We ran a dielectric-dependent hybrid + SOC on the NaSbO3–PbZrxGe1−xO3 (x = 0.25) heterointerface, pseudomorphic on PbZr0.25Ge0.75O3(001) and found that its valence band offset Ev(NaSbO3) − Ev(PbZr0.25Ge0.75O3) is -1.415 eV, its theoretical band gap of NaSbO3 is 3.252 eV and its theoretical band gap of PbZr0.25Ge0.75O3 is 3.245 eV.